Simulation summary

Task: estimate the GFN1-xTB (tight binding) result for In<sub>6</sub>N<sub>5</sub>P [P3m1].
Answer: lowest zone-centre optic mode frequency (negative when imaginary) 27.72 cm⁻¹

Q: What does PBE give for GaAlAsSb [P3m1] (-1.5% biaxial strain in (0001), no Poisson relaxation)?
A: The lowest zone-centre optic mode frequency (negative when imaginary) is 45.94 cm⁻¹.

Task: estimate the MACE-MPA-0 (machine-learned potential) result for HfGe3O8 [Immm] (on the lattice of HfTi3O8).
Answer: lowest zone-centre optic mode frequency (negative when imaginary) 68.44 cm⁻¹

Task: estimate the CHGNet 0.3.0 (machine-learned potential) result for GeSi7 [Amm2] (+0.5% uniaxial strain along [001]).
Answer: lowest zone-centre optic mode frequency (negative when imaginary) 96.01 cm⁻¹